DFT results

At the transition-state theory on r²SCAN+rVV10 level, the reaction Si-CH3 + CH3OH → Si-OCH3 + CH4 of one molecule with one Si-CH3 bond in methylated silica glass (SiCOH) with equal numbers of methyl groups and Si atoms (simulation cell Si₂₂C₂₂O₃₃H₆₆) (attack on Si bonded to 2 O and 2 C, cleaving one 1.85 Å bond to C that carries 3 H and 1 Si, at 111°, 111° and 112° to that bond, site chosen for low TS energy) (remark: not checked against measurements; the glass is a bond-switching model; no tunnelling or back reaction) shows a log10(A/s⁻¹) at 25 °C (ZPE term included in A) of 14.3, an intrinsic rate constant at 400 °C with the molecule in place at the bond (log10 of the value in s⁻¹) of -0.4, a log10 of the reaction rate per bond in s⁻¹ at 400 °C, in equilibrium with the gas at 1 bar of -6.0, a log10(A/s⁻¹) at 400 °C (ZPE term included in A) of 13.2, an intrinsic rate constant at 900 °C with the molecule in place at the bond (log10 of the value in s⁻¹) of 5.1 and a log10 of the reaction rate per bond in s⁻¹ at 900 °C, in equilibrium with the gas at 1 bar of -1.3.
According to transition-state theory on r²SCAN+rVV10, the reaction C=C + HBr → C(Br)-CH of one molecule with one C=C bond in hydrogenated amorphous carbon (a-C:H, 36 at.% H, C₉₆H₅₄ cell) (at a representative 1.32 Å double bond between two C, attacked C bonded to 3 C, the second C to 3 C at angles of 116° and 126° to the bond) (remark: not checked against measurements; the glass is a bond-switching model; rough, as the saddle's unstable mode wasn't resolved; no tunnelling or back reaction) has a log10(A/s⁻¹) at 25 °C (ZPE term included in A) of 9.3, a log10(A/s⁻¹) at 400 °C (ZPE term included in A) of 10.4 and a log10(A/s⁻¹) at 900 °C (ZPE term included in A) of 10.7.
According to transition-state theory on r²SCAN+rVV10, the reaction Si-O + HCl → Si-Cl + H-O of one molecule with one Si-O bond in SiO₂ glass of ordinary density modelled by the bond-switching method (one bond selected for low ETS, r = 1.62 Å, CN(attacked Si) = 4 O, CN(leaving O) = 2 Si, θ(Si–O–Si) = 122°) (remark: not checked against measurements; the glass is a bond-switching model; the attacked bond doesn't fully break; no tunnelling or back reaction) has a log10(A/s⁻¹) at 900 °C (ZPE term included in A) of 12.7.